Crystal, System, Theory, Remark, "Segregation energy at the most stable site, relative to a substitutional site in bulk W (negative = favorable segregation) [eV]"
Cl at the Σ5 (210)/[001] symmetric tilt GB in body-centred cubic W, one solute per 0.90 nm² of boundary area, DFT-PBEsol, the same calculation in r2SCAN missed its lab check, -2.93